Relaxed structures from a DFT study of the etch step *OH + *OH → *O + H2O(g) (H2O forming from OH and a neighbouring OH; once the site has reacted with 2 HCl) on bare RuO2(110)

They can include metastable forms and reference structures, such as a clean host or a free molecule. Learned potentials proposed many of the starting structures, and made any amorphous part.

A slab (ClHO72Ru36, net moment 9.3 μB), relaxed in r2SCAN+rVV10 with the first 36 atoms held:
110
Lattice="11.253 0 0 -4.1649 10.4539 0 0 0 22.5" pbc="T T F"
O 0 0 6
O 8.683 1.742 6
O 6.114 3.484 6
O 3.544 5.227 6
O 0.975 6.969 6
O -1.594 8.711 6
O 2.367 0.725 7.229
Ru 4.341 0.871 7.229
Ru 9.967 0.871 7.229
O 6.316 1.017 7.229
O -0.202 2.467 7.229
Ru 1.772 2.613 7.229
Ru 7.398 2.613 7.229
O 3.746 2.759 7.229
O 8.481 4.21 7.229
Ru -0.797 4.356 7.229
Ru 4.829 4.356 7.229
O 1.177 4.501 7.229
O 5.911 5.952 7.229
Ru 2.26 6.098 7.229
Ru 7.886 6.098 7.229
O -1.392 6.244 7.229
O 3.342 7.694 7.229
Ru -0.31 7.84 7.229
Ru 5.316 7.84 7.229
O 7.29 7.986 7.229
O 0.773 9.436 7.229
Ru -2.879 9.582 7.229
Ru 2.747 9.582 7.229
O 4.721 9.728 7.229
O 0 0 8.457
O 8.683 1.742 8.457
O 6.114 3.484 8.457
O 3.544 5.227 8.457
O 0.975 6.969 8.457
O -1.594 8.711 8.457
O 4.338 0.866 9.105
O 1.773 2.608 9.105
O -0.798 4.357 9.101
O 7.888 6.1 9.102
O 5.318 7.84 9.101
O 2.741 9.581 9.105
Ru 5.61 0.006 10.342
Ru 3.069 1.729 10.342
Ru 0.487 3.484 10.322
Ru -2.081 5.228 10.328
Ru 6.602 6.971 10.328
Ru 4.031 8.711 10.322
Ru 11.249 0.001 10.413
O 1.974 0.143 10.39
O 6.703 1.596 10.372
Ru 8.678 1.744 10.412
O -0.6 1.89 10.379
O 4.141 3.333 10.373
Ru 6.114 3.484 10.412
O 8.087 3.633 10.375
O 1.573 5.078 10.375
Ru 3.548 5.222 10.413
O 5.521 5.373 10.375
O -0.997 6.82 10.384
Ru 0.978 6.966 10.413
O 2.952 7.111 10.379
O 7.68 8.567 10.384
Ru -1.597 8.709 10.427
O 0.378 8.856 10.39
O 5.11 10.31 10.375
O 4.345 0.876 11.609
O 1.772 2.613 11.554
O -0.797 4.357 11.569
O 7.886 6.099 11.57
O 5.317 7.841 11.569
O 2.747 9.582 11.554
O 11.223 0.012 12.344
O 8.663 1.75 12.335
O 6.113 3.482 12.335
O 3.559 5.211 12.336
O 0.997 6.946 12.344
O -1.608 8.692 12.345
Ru 1.768 2.604 13.402
Ru -0.799 4.355 13.423
Ru 7.885 6.097 13.422
Ru 5.316 7.839 13.423
Ru 2.739 9.575 13.402
O 2.345 0.728 13.537
O 0.783 9.417 13.537
Ru 4.332 0.857 13.559
O 6.308 0.983 13.594
O -0.197 2.488 13.609
O 3.719 2.739 13.594
O 8.491 4.233 13.625
O 1.171 4.469 13.617
O 5.929 5.97 13.625
O -1.4 6.234 13.61
O 3.359 7.706 13.608
Ru -0.278 7.816 13.594
O 7.284 7.976 13.609
Ru -2.914 9.604 13.594
O 4.693 9.711 13.618
Ru 9.937 0.886 13.674
Ru 7.384 2.607 13.667
Ru 4.829 4.339 13.667
Ru 2.285 6.074 13.673
O 11.207 0.028 14.746
O 1.017 6.937 14.746
O 8.664 1.761 14.798
O 6.109 3.477 14.789
O 3.569 5.215 14.796
O -1.59 8.718 14.88
H -1.176 9.329 15.52
Cl 4.261 0.751 15.876

A slab (Cl2H2O72Ru36, net moment 8.1 μB), relaxed in r2SCAN+rVV10 with the first 36 atoms held:
112
Lattice="11.253 0 0 -4.1649 10.4539 0 0 0 22.5" pbc="T T F"
O 0 0 6
O 8.683 1.742 6
O 6.114 3.484 6
O 3.544 5.227 6
O 0.975 6.969 6
O -1.594 8.711 6
O 2.367 0.725 7.229
Ru 4.341 0.871 7.229
Ru 9.967 0.871 7.229
O 6.316 1.017 7.229
O -0.202 2.467 7.229
Ru 1.772 2.613 7.229
Ru 7.398 2.613 7.229
O 3.746 2.759 7.229
O 8.481 4.21 7.229
Ru -0.797 4.356 7.229
Ru 4.829 4.356 7.229
O 1.177 4.501 7.229
O 5.911 5.952 7.229
Ru 2.26 6.098 7.229
Ru 7.886 6.098 7.229
O -1.392 6.244 7.229
O 3.342 7.694 7.229
Ru -0.31 7.84 7.229
Ru 5.316 7.84 7.229
O 7.29 7.986 7.229
O 0.773 9.436 7.229
Ru -2.879 9.582 7.229
Ru 2.747 9.582 7.229
O 4.721 9.728 7.229
O 0 0 8.457
O 8.683 1.742 8.457
O 6.114 3.484 8.457
O 3.544 5.227 8.457
O 0.975 6.969 8.457
O -1.594 8.711 8.457
O 4.341 0.862 9.111
O 1.775 2.608 9.104
O -0.798 4.358 9.099
O 7.889 6.099 9.099
O 5.31 7.841 9.104
O 2.739 9.579 9.111
Ru 3.071 1.728 10.341
Ru 0.488 3.486 10.32
Ru -2.082 5.227 10.327
Ru 6.602 6.97 10.32
Ru 4.013 8.719 10.341
Ru 11.246 0.002 10.409
O 1.972 0.143 10.391
O 6.705 1.591 10.367
Ru 8.679 1.743 10.41
O -0.6 1.891 10.374
O 4.144 3.331 10.371
Ru 6.117 3.48 10.41
O 8.09 3.632 10.37
O 1.573 5.078 10.38
Ru 3.548 5.221 10.408
O 5.523 5.37 10.375
O -1.002 6.82 10.379
Ru 0.972 6.966 10.42
O 2.947 7.112 10.391
O 7.68 8.568 10.38
Ru -1.597 8.708 10.42
O 0.379 8.856 10.392
O 5.106 10.309 10.371
Ru 1.459 10.449 10.358
O 4.348 0.876 11.609
O 1.768 2.617 11.55
O -0.797 4.358 11.57
O 7.888 6.099 11.57
O 5.322 7.839 11.55
O 2.749 9.589 11.609
O 11.212 0.017 12.334
O 8.663 1.749 12.328
O 6.128 3.468 12.329
O 3.575 5.196 12.334
O 0.961 6.944 12.346
O -1.614 8.69 12.345
Ru 1.763 2.608 13.397
Ru -0.8 4.353 13.424
Ru 7.885 6.094 13.424
Ru 5.315 7.831 13.397
O 2.332 0.73 13.504
O 3.36 7.663 13.504
O 0.757 9.414 13.534
Ru 4.325 0.857 13.559
O 6.297 0.988 13.61
O -0.201 2.492 13.623
O 3.72 2.739 13.568
O 8.494 4.228 13.627
O 1.174 4.487 13.606
O 5.933 5.962 13.621
Ru 2.306 6.061 13.585
O -1.398 6.236 13.633
Ru -0.312 7.839 13.574
O 7.278 7.978 13.606
Ru -2.931 9.612 13.585
Ru 2.739 9.561 13.559
O 4.712 9.697 13.569
Ru 9.929 0.879 13.667
Ru 7.386 2.593 13.667
Ru 4.85 4.322 13.666
O 11.203 0.034 14.741
O 3.595 5.193 14.743
O 8.664 1.747 14.798
O 6.125 3.469 14.794
O 1.005 6.952 14.87
O -1.623 8.733 14.871
H 1.426 7.56 15.507
H -1.213 9.35 15.507
Cl 4.138 0.824 15.86
Cl 2.777 9.376 15.86

A slab (Cl2H2O72Ru36, net moment 8.4 μB), relaxed in r2SCAN+rVV10 with the first 36 atoms held:
112
Lattice="11.253 0 0 -4.1649 10.4539 0 0 0 22.5" pbc="T T F"
O 0 0 6
O 8.683 1.742 6
O 6.114 3.484 6
O 3.544 5.227 6
O 0.975 6.969 6
O -1.594 8.711 6
O 2.367 0.725 7.229
Ru 4.341 0.871 7.229
Ru 9.967 0.871 7.229
O 6.316 1.017 7.229
O -0.202 2.467 7.229
Ru 1.772 2.613 7.229
Ru 7.398 2.613 7.229
O 3.746 2.759 7.229
O 8.481 4.21 7.229
Ru -0.797 4.356 7.229
Ru 4.829 4.356 7.229
O 1.177 4.501 7.229
O 5.911 5.952 7.229
Ru 2.26 6.098 7.229
Ru 7.886 6.098 7.229
O -1.392 6.244 7.229
O 3.342 7.694 7.229
Ru -0.31 7.84 7.229
Ru 5.316 7.84 7.229
O 7.29 7.986 7.229
O 0.773 9.436 7.229
Ru -2.879 9.582 7.229
Ru 2.747 9.582 7.229
O 4.721 9.728 7.229
O 0 0 8.457
O 8.683 1.742 8.457
O 6.114 3.484 8.457
O 3.544 5.227 8.457
O 0.975 6.969 8.457
O -1.594 8.711 8.457
O 4.34 0.866 9.104
O 1.772 2.613 9.108
O -0.796 4.36 9.104
O 7.892 6.1 9.105
O 5.316 7.84 9.1
O 2.741 9.581 9.105
Ru 5.61 0.007 10.342
Ru 3.07 1.73 10.337
Ru 0.475 3.496 10.337
Ru -2.066 5.219 10.342
Ru 6.603 6.971 10.322
Ru 4.03 8.709 10.322
Ru 11.249 0.004 10.41
O 1.974 0.144 10.385
O 6.705 1.595 10.37
Ru 8.679 1.743 10.411
O -0.6 1.893 10.374
O 4.145 3.333 10.374
Ru 6.118 3.483 10.411
O 8.092 3.632 10.37
O 1.571 5.082 10.386
Ru 3.549 5.222 10.411
O 5.523 5.372 10.372
O -0.997 6.82 10.386
Ru 0.975 6.97 10.419
O 2.952 7.111 10.385
O 7.68 8.569 10.384
Ru -1.595 8.71 10.42
O 0.377 8.86 10.386
O 5.11 10.308 10.372
O 1.772 2.613 11.543
O 4.347 0.874 11.612
O -0.803 4.352 11.612
O 7.886 6.098 11.557
O 5.316 7.84 11.57
O 2.746 9.583 11.557
O 11.22 0.024 12.337
O 8.667 1.749 12.329
O 6.13 3.478 12.328
O 3.578 5.203 12.338
O 0.988 6.975 12.343
O -1.608 8.705 12.344
Ru 1.773 2.614 13.385
Ru 7.89 6.102 13.404
Ru 5.316 7.84 13.425
Ru 2.743 9.579 13.404
O 2.342 0.736 13.538
O 1.202 4.491 13.538
Ru 4.335 0.86 13.567
O 6.315 0.985 13.6
O -0.182 2.486 13.586
O 3.728 2.741 13.586
O 8.482 4.242 13.601
Ru -0.791 4.366 13.567
O 5.941 5.968 13.629
Ru 2.306 6.064 13.591
O -1.405 6.265 13.558
O 3.348 7.699 13.6
Ru -0.31 7.84 13.571
O 7.284 7.982 13.6
O 0.785 9.415 13.558
Ru -2.927 9.617 13.591
O 4.692 9.712 13.629
Ru 9.944 0.898 13.673
Ru 7.399 2.613 13.664
Ru 4.855 4.328 13.673
O 11.202 0.03 14.748
O 3.595 5.196 14.746
O 8.675 1.764 14.794
O 6.124 3.462 14.796
O 0.995 6.947 14.869
O -1.615 8.733 14.868
H 0.576 6.342 15.511
H -1.197 9.337 15.511
Cl 4.258 0.76 15.877
Cl -0.713 4.466 15.876

A slab (Cl2O71Ru36, net moment 9.7 μB), relaxed in r2SCAN+rVV10 with the first 36 atoms held:
109
Lattice="11.253 0 0 -4.1649 10.4539 0 0 0 22.5" pbc="T T F"
O 0 0 6
O 8.683 1.742 6
O 6.114 3.484 6
O 3.544 5.227 6
O 0.975 6.969 6
O -1.594 8.711 6
O 2.367 0.725 7.229
Ru 4.341 0.871 7.229
Ru 9.967 0.871 7.229
O 6.316 1.017 7.229
O -0.202 2.467 7.229
Ru 1.772 2.613 7.229
Ru 7.398 2.613 7.229
O 3.746 2.759 7.229
O 8.481 4.21 7.229
Ru -0.797 4.356 7.229
Ru 4.829 4.356 7.229
O 1.177 4.501 7.229
O 5.911 5.952 7.229
Ru 2.26 6.098 7.229
Ru 7.886 6.098 7.229
O -1.392 6.244 7.229
O 3.342 7.694 7.229
Ru -0.31 7.84 7.229
Ru 5.316 7.84 7.229
O 7.29 7.986 7.229
O 0.773 9.436 7.229
Ru -2.879 9.582 7.229
Ru 2.747 9.582 7.229
O 4.721 9.728 7.229
O 0 0 8.457
O 8.683 1.742 8.457
O 6.114 3.484 8.457
O 3.544 5.227 8.457
O 0.975 6.969 8.457
O -1.594 8.711 8.457
O 4.343 0.869 9.107
O 1.779 2.619 9.109
O -0.794 4.363 9.104
O 7.894 6.104 9.107
O 5.315 7.84 9.101
O 2.742 9.586 9.105
Ru 5.611 0.011 10.349
Ru 3.076 1.732 10.344
Ru 0.476 3.499 10.338
Ru -2.063 5.222 10.345
Ru 6.601 6.971 10.327
Ru 4.031 8.713 10.324
Ru 0.002 0.005 10.406
O 1.973 0.151 10.375
O 6.709 1.596 10.376
Ru 8.685 1.745 10.407
O -0.596 1.897 10.362
O 4.15 3.336 10.385
Ru 6.119 3.489 10.407
O 8.097 3.633 10.365
O 1.566 5.089 10.39
Ru 3.54 5.234 10.404
O 5.525 5.373 10.371
O -0.991 6.822 10.393
Ru 0.978 6.974 10.428
O 2.947 7.12 10.382
O 7.677 8.573 10.381
Ru -1.588 8.709 10.404
O 0.383 8.858 10.388
O 5.113 10.309 10.37
O 1.774 2.617 11.546
O 4.343 0.863 11.627
O -0.8 4.35 11.613
O 7.888 6.101 11.559
O 5.307 7.835 11.577
O 2.746 9.582 11.56
O 11.232 0.033 12.327
O 8.694 1.752 12.329
O 6.156 3.489 12.325
O 3.592 5.227 12.316
O -1.627 8.748 12.313
O 0.989 6.984 12.359
Ru 1.787 2.624 13.389
Ru 7.893 6.113 13.409
Ru 5.311 7.848 13.435
Ru 2.753 9.599 13.407
O 1.224 4.503 13.53
O -1.405 6.284 13.536
Ru -0.369 7.886 13.545
O 2.353 0.763 13.59
Ru 4.347 0.871 13.605
O 6.335 0.998 13.584
O -0.163 2.502 13.604
O 3.744 2.753 13.563
O 8.503 4.256 13.61
Ru -0.774 4.388 13.575
O 5.943 5.975 13.626
Ru 2.326 6.056 13.561
O 7.263 7.983 13.609
O 0.799 9.412 13.61
O 4.703 9.724 13.618
Ru 9.971 0.902 13.667
Ru 7.424 2.623 13.656
Ru 4.878 4.33 13.671
O 3.326 7.714 13.666
Ru -2.923 9.629 13.671
O 3.617 5.198 14.735
O -1.66 8.755 14.719
O 11.222 0.015 14.802
O 8.701 1.764 14.789
O 6.144 3.477 14.788
Cl -0.646 4.572 15.845
Cl 4.352 0.88 15.87

A slab (Cl2O71Ru36, net moment 9.2 μB), relaxed in r2SCAN+rVV10 with the first 36 atoms held:
109
Lattice="11.253 0 0 -4.1649 10.4539 0 0 0 22.5" pbc="T T F"
O 0 0 6
O 8.683 1.742 6
O 6.114 3.484 6
O 3.544 5.227 6
O 0.975 6.969 6
O -1.594 8.711 6
O 2.367 0.725 7.229
Ru 4.341 0.871 7.229
Ru 9.968 0.871 7.229
O 6.316 1.017 7.229
O -0.202 2.468 7.229
Ru 1.772 2.613 7.229
Ru 7.398 2.613 7.229
O 3.746 2.759 7.229
O 8.481 4.21 7.229
Ru -0.797 4.356 7.229
Ru 4.829 4.356 7.229
O 1.177 4.501 7.229
O 5.911 5.952 7.229
Ru 2.26 6.098 7.229
Ru 7.886 6.098 7.229
O -1.392 6.244 7.229
O 3.342 7.694 7.229
Ru -0.31 7.84 7.229
Ru 5.316 7.84 7.229
O 7.29 7.986 7.229
O 0.773 9.436 7.229
Ru -2.879 9.582 7.229
Ru 2.747 9.582 7.229
O 4.721 9.728 7.229
O 0 0 8.457
O 8.683 1.742 8.457
O 6.114 3.484 8.457
O 3.544 5.227 8.457
O 0.975 6.969 8.457
O -1.594 8.711 8.457
O 4.34 0.866 9.101
O 1.765 2.613 9.105
O -0.795 4.359 9.107
O 7.894 6.099 9.105
O 5.318 7.844 9.101
O 2.744 9.579 9.102
Ru 3.055 1.739 10.321
Ru 0.471 3.495 10.345
Ru -2.064 5.219 10.345
Ru 6.604 6.971 10.321
Ru 4.032 8.711 10.327
Ru 1.459 10.451 10.328
Ru -0.001 0.001 10.411
O 1.974 0.144 10.388
O 6.703 1.596 10.369
Ru 8.677 1.744 10.409
O -0.602 1.891 10.383
O 4.141 3.334 10.365
Ru 6.114 3.484 10.407
O 8.089 3.633 10.372
O 1.572 5.08 10.383
Ru 3.549 5.223 10.408
O 5.523 5.373 10.366
O -0.997 6.823 10.394
Ru 0.976 6.97 10.412
O 2.954 7.112 10.38
O 7.684 8.567 10.388
Ru -1.595 8.711 10.446
O 0.379 8.857 10.391
O 5.111 10.309 10.38
O 4.339 0.869 11.568
O 1.771 2.611 11.552
O -0.797 4.356 11.618
O 7.888 6.101 11.553
O 5.318 7.841 11.566
O 2.746 9.581 11.567
O 11.232 0.012 12.343
O 8.651 1.751 12.326
O 6.108 3.484 12.331
O 3.575 5.208 12.328
O 1.005 6.962 12.34
O -1.595 8.715 12.374
Ru 4.336 0.865 13.422
Ru 1.763 2.611 13.399
Ru 7.894 6.101 13.399
Ru 5.32 7.845 13.42
Ru 2.744 9.576 13.42
O 2.359 0.736 13.591
O 6.292 0.99 13.622
O -0.191 2.478 13.57
O 3.727 2.73 13.615
O 8.473 4.242 13.58
Ru -0.793 4.363 13.588
O 1.197 4.473 13.576
O 5.939 5.974 13.613
O -1.4 6.255 13.553
O 3.367 7.707 13.614
Ru -0.259 7.8 13.619
O 7.286 7.982 13.59
O 0.781 9.438 13.601
Ru -2.936 9.619 13.628
O 4.696 9.715 13.618
Ru 9.933 0.901 13.657
Ru 7.388 2.625 13.659
Ru 4.841 4.347 13.67
Ru 2.3 6.066 13.656
O 11.182 0.035 14.748
O 1.045 6.93 14.734
O 8.65 1.759 14.781
O 6.105 3.477 14.795
O 3.584 5.212 14.794
Cl -1.593 8.713 15.384
Cl -0.794 4.381 15.86

A slab (Cl2O71Ru36, net moment 9.2 μB), relaxed in r2SCAN+rVV10 with the first 36 atoms held:
109
Lattice="11.253 0 0 -4.1649 10.4539 0 0 0 22.5" pbc="T T F"
O 0 0 6
O 8.683 1.742 6
O 6.114 3.484 6
O 3.544 5.227 6
O 0.975 6.969 6
O -1.594 8.711 6
O 2.367 0.725 7.229
Ru 4.341 0.871 7.229
Ru 9.967 0.871 7.229
O 6.316 1.017 7.229
O -0.202 2.467 7.229
Ru 1.772 2.613 7.229
Ru 7.398 2.613 7.229
O 3.746 2.759 7.229
O 8.481 4.21 7.229
Ru -0.797 4.356 7.229
Ru 4.829 4.356 7.229
O 1.177 4.501 7.229
O 5.911 5.952 7.229
Ru 2.26 6.098 7.229
Ru 7.886 6.098 7.229
O -1.392 6.244 7.229
O 3.342 7.694 7.229
Ru -0.31 7.84 7.229
Ru 5.316 7.84 7.229
O 7.29 7.986 7.229
O 0.773 9.436 7.229
Ru -2.879 9.582 7.229
Ru 2.747 9.582 7.229
O 4.721 9.728 7.229
O 0 0 8.457
O 8.683 1.742 8.457
O 6.114 3.484 8.457
O 3.544 5.227 8.457
O 0.975 6.969 8.457
O -1.594 8.711 8.457
O 4.34 0.867 9.106
O 1.779 2.614 9.105
O -0.795 4.361 9.1
O 7.889 6.101 9.102
O 5.315 7.836 9.1
O 2.739 9.582 9.105
Ru 5.609 0.008 10.345
Ru 3.074 1.731 10.344
Ru 0.49 3.487 10.321
Ru -2.079 5.229 10.328
Ru 6.601 6.969 10.327
Ru 4.028 8.709 10.32
Ru 11.248 0.003 10.408
O 1.973 0.146 10.382
O 6.709 1.593 10.372
Ru 8.683 1.742 10.407
O -0.597 1.892 10.365
O 4.146 3.335 10.383
Ru 6.12 3.482 10.409
O 8.094 3.631 10.368
O 1.571 5.082 10.388
Ru 3.545 5.226 10.411
O 5.521 5.371 10.38
O -0.999 6.823 10.391
Ru 0.975 6.969 10.446
O 2.948 7.113 10.388
O 7.679 8.568 10.379
Ru -1.597 8.711 10.412
O 0.376 8.857 10.394
O 5.11 10.307 10.366
O 4.341 0.87 11.617
O 1.773 2.615 11.552
O -0.794 4.358 11.568
O 7.887 6.099 11.566
O 5.314 7.84 11.566
O 2.745 9.579 11.553
O 11.222 0.018 12.327
O 8.689 1.743 12.331
O 6.147 3.475 12.326
O 3.565 5.215 12.343
O -1.625 8.718 12.339
O 0.975 6.965 12.375
Ru 1.781 2.615 13.398
Ru -0.791 4.362 13.422
Ru 7.889 6.104 13.419
Ru 5.313 7.835 13.419
Ru 2.739 9.579 13.399
O 2.348 0.753 13.576
Ru 4.338 0.864 13.588
O 6.325 0.984 13.579
O -0.183 2.496 13.615
O 3.735 2.749 13.57
O 8.506 4.236 13.622
O 1.185 4.49 13.591
O 5.937 5.965 13.617
Ru 2.316 6.061 13.628
O -1.402 6.243 13.601
O 3.347 7.698 13.589
Ru -0.361 7.881 13.619
O 7.265 7.973 13.614
O 0.779 9.425 13.552
O 4.693 9.706 13.613
Ru 9.957 0.879 13.669
Ru 7.409 2.601 13.659
Ru 4.864 4.325 13.656
Ru -2.92 9.614 13.656
O 3.616 5.191 14.749
O -1.666 8.751 14.735
O 11.214 0.014 14.793
O 8.691 1.748 14.795
O 6.147 3.468 14.78
Cl 0.973 6.967 15.383
Cl 4.339 0.846 15.86

A slab (Cl2O71Ru36, net moment 9.2 μB), relaxed in r2SCAN+rVV10 with the first 36 atoms held:
109
Lattice="11.253 0 0 -4.1649 10.4539 0 0 0 22.5" pbc="T T F"
O 0 0 6
O 8.683 1.742 6
O 6.114 3.484 6
O 3.544 5.227 6
O 0.975 6.969 6
O -1.594 8.711 6
O 2.367 0.725 7.229
Ru 4.341 0.871 7.229
Ru 9.967 0.871 7.229
O 6.316 1.017 7.229
O -0.202 2.467 7.229
Ru 1.772 2.613 7.229
Ru 7.398 2.613 7.229
O 3.746 2.759 7.229
O 8.481 4.21 7.229
Ru -0.797 4.356 7.229
Ru 4.829 4.356 7.229
O 1.177 4.501 7.229
O 5.911 5.952 7.229
Ru 2.26 6.098 7.229
Ru 7.886 6.098 7.229
O -1.392 6.244 7.229
O 3.342 7.694 7.229
Ru -0.31 7.84 7.229
Ru 5.316 7.84 7.229
O 7.29 7.986 7.229
O 0.773 9.436 7.229
Ru -2.879 9.582 7.229
Ru 2.747 9.582 7.229
O 4.721 9.728 7.229
O 0 0 8.457
O 8.683 1.742 8.457
O 6.114 3.484 8.457
O 3.544 5.227 8.457
O 0.975 6.969 8.457
O -1.594 8.711 8.457
O 4.347 0.866 9.105
O 1.776 2.62 9.1
O -0.792 4.363 9.102
O 7.891 6.104 9.1
O 5.31 7.844 9.105
O 2.746 9.581 9.106
Ru 3.06 1.743 10.319
Ru 0.491 3.49 10.327
Ru -2.079 5.232 10.327
Ru 6.601 6.972 10.319
Ru 4.014 8.722 10.345
Ru 1.479 10.441 10.345
Ru -0.003 0.006 10.407
O 1.972 0.15 10.371
O 6.714 1.593 10.375
Ru 8.687 1.747 10.407
O -0.593 1.895 10.365
O 4.145 3.339 10.379
Ru 6.121 3.484 10.407
O 8.094 3.635 10.365
O 1.573 5.083 10.395
Ru 3.548 5.229 10.412
O 5.524 5.372 10.371
O -0.999 6.827 10.395
O 2.948 7.117 10.392
O 7.682 8.571 10.379
Ru -1.594 8.715 10.412
O 0.382 8.857 10.392
O 5.109 10.312 10.375
Ru 0.976 6.97 10.451
O 4.341 0.867 11.554
O 1.775 2.612 11.563
O -0.795 4.359 11.567
O 7.884 6.101 11.563
O 5.313 7.838 11.554
O 2.742 9.576 11.62
O -0.012 0.029 12.326
O 8.698 1.764 12.328
O 6.146 3.484 12.326
O 3.581 5.221 12.342
O -1.613 8.743 12.342
O 0.977 6.973 12.379
Ru 4.35 0.871 13.4
Ru 1.786 2.622 13.415
Ru -0.786 4.372 13.42
Ru 7.889 6.114 13.415
Ru 5.313 7.848 13.4
O 2.383 0.756 13.619
O 6.3 1.017 13.562
O -0.178 2.509 13.624
O 3.756 2.736 13.599
O 8.511 4.248 13.625
O 1.191 4.495 13.571
O 5.934 5.977 13.62
Ru 2.324 6.065 13.621
O -1.404 6.254 13.571
O 3.364 7.685 13.594
Ru -0.365 7.888 13.621
O 7.265 7.986 13.599
O 0.755 9.454 13.594
Ru 2.751 9.588 13.587
O 4.727 9.713 13.562
Ru 9.964 0.885 13.656
Ru 7.413 2.614 13.656
Ru 4.876 4.335 13.67
Ru -2.916 9.618 13.67
O 11.233 0.032 14.795
O 8.694 1.758 14.777
O 6.152 3.478 14.796
O 3.611 5.166 14.756
O -1.676 8.75 14.756
Cl 0.92 6.888 15.361
Cl 2.804 9.667 15.861

A slab (Cl2O71Ru36, net moment 9.7 μB), relaxed in r2SCAN+rVV10 with the first 36 atoms held:
109
Lattice="11.253 0 0 -4.1649 10.4539 0 0 0 22.5" pbc="T T F"
O 0 0 6
O 8.683 1.742 6
O 6.114 3.484 6
O 3.544 5.227 6
O 0.975 6.969 6
O -1.594 8.711 6
O 2.367 0.725 7.229
Ru 4.341 0.871 7.229
Ru 9.967 0.871 7.229
O 6.316 1.017 7.229
O -0.202 2.467 7.229
Ru 1.772 2.613 7.229
Ru 7.398 2.613 7.229
O 3.746 2.759 7.229
O 8.481 4.21 7.229
Ru -0.797 4.356 7.229
Ru 4.829 4.356 7.229
O 1.177 4.501 7.229
O 5.911 5.952 7.229
Ru 2.26 6.098 7.229
Ru 7.886 6.098 7.229
O -1.392 6.244 7.229
O 3.342 7.694 7.229
Ru -0.31 7.84 7.229
Ru 5.316 7.84 7.229
O 7.29 7.986 7.229
O 0.773 9.436 7.229
Ru -2.879 9.582 7.229
Ru 2.747 9.582 7.229
O 4.721 9.728 7.229
O 0 0 8.457
O 8.683 1.742 8.457
O 6.114 3.484 8.457
O 3.544 5.227 8.457
O 0.975 6.969 8.457
O -1.594 8.711 8.457
O 4.338 0.864 9.104
O 1.765 2.607 9.11
O -0.799 4.358 9.107
O 7.891 6.095 9.105
O 5.318 7.841 9.101
O 2.739 9.577 9.107
Ru 5.608 0.005 10.345
Ru 3.068 1.727 10.338
Ru 0.469 3.494 10.344
Ru -2.066 5.216 10.349
Ru 6.602 6.968 10.324
Ru 4.032 8.71 10.327
O 1.979 0.137 10.39
O 6.7 1.594 10.365
Ru 8.679 1.738 10.407
O -0.606 1.891 10.384
O 4.141 3.33 10.362
Ru 6.112 3.482 10.407
O 8.088 3.631 10.376
O 1.571 5.076 10.375
Ru 3.543 5.222 10.406
O 5.52 5.371 10.37
O -1.002 6.822 10.388
Ru 0.968 6.971 10.404
O 2.956 7.108 10.381
O 7.686 8.561 10.381
Ru -1.598 8.707 10.428
O 0.371 8.859 10.393
O 5.107 10.308 10.371
Ru -4.16 10.447 10.403
O 1.77 2.61 11.546
O 4.345 0.876 11.613
O -0.798 4.364 11.628
O 7.887 6.099 11.56
O 5.326 7.846 11.577
O 2.745 9.579 11.559
O 11.205 0 12.316
O 8.641 1.738 12.325
O 6.103 3.475 12.329
O 3.566 5.194 12.327
O 1.007 6.933 12.313
O -1.609 8.697 12.359
Ru 1.758 2.603 13.39
Ru 7.88 6.082 13.408
Ru 5.322 7.833 13.435
Ru 2.74 9.568 13.409
O 2.321 0.724 13.529
Ru -0.25 7.794 13.545
O 0.785 9.397 13.535
Ru 4.318 0.839 13.575
O 6.295 0.971 13.609
O -0.2 2.474 13.563
O 3.708 2.725 13.604
O 8.463 4.229 13.584
Ru -0.802 4.357 13.605
O 1.192 4.463 13.59
O 5.929 5.957 13.618
O -1.419 6.269 13.61
O 3.37 7.698 13.609
Ru -2.947 9.625 13.56
O 4.69 9.706 13.626
Ru 9.92 0.898 13.672
Ru 7.374 2.604 13.656
Ru 4.827 4.324 13.667
Ru 2.304 6.052 13.672
O 7.307 7.967 13.666
O 11.181 0.03 14.736
O 1.04 6.926 14.718
O 8.653 1.75 14.788
O 6.097 3.463 14.788
O 3.576 5.212 14.803
Cl 4.19 0.654 15.845
Cl -0.808 4.347 15.87
